First-principles data

Compound & Space group & System & Theory & Remark & Result \\
\hline
Ni2Cu3 & I4/mmm, tetragonal & - & DFT (r2SCAN) & doubtful & density of states within about 0.2 eV of the Fermi level 0.711 states/eV per atom \\
SnHfO2S & P4/mmm, tetragonal & external pressure of 2 GPa & DFT-PBE & - & electron effective mass 0.14 electron masses \\
PdCdInZn & P4mm & - & MACE-MPA-0 (machine-learned potential) & - & bulk modulus 71 GPa \\
Ge4SSeTe2 & C2/m & at 3 GPa & PET-OMat-S (machine-learned potential) & - & volume 23 Å³ per atom \\
Cd8SSe4Te3 & P3m1, trigonal & biaxially strained by -0.5% in the (0001) plane & PET-OMAD-S (machine-learned potential) & - & volume 30 Å³ per atom \\
NbZrS2Te2 & - & isolated sheet, -2.4% in-plane biaxial strain & r2SCAN+rVV10 & - & density of states within about 0.2 eV of the Fermi level 0.562 states/eV per atom \\
Ga5In3N8 & P3m1 & - & DFT (r2SCAN) & - & hole mass (harmonic mean over directions) 0.454 m_e \\
InScSi2O7 & C2, monoclinic & - & DFT (r2SCAN) & - & formation energy -3.0 eV per atom \\
Te3O4 & Pmmm, orthorhombic & external pressure of 8 GPa & PBE+D3(BJ) & - & volume 19 Å³ per atom \\
ordered PdGe0.4Si0.6 & C2/m, monoclinic & - & MACE-MPA-0 (machine-learned potential) & - & shear modulus (Hill average) 15.57 GPa; Young's modulus (Hill average) 43.81 GPa \\
Fe3CoPd3 & Cm, monoclinic & - & DFT (LDA) & - & magnetic moment 1.6 μB per atom \\
ordered AlSb0.25As0.75 & P-43m, cubic & -3% [001] uniaxial strain & SCAN & - & hole mass (harmonic mean over directions) 0.214 m_e \\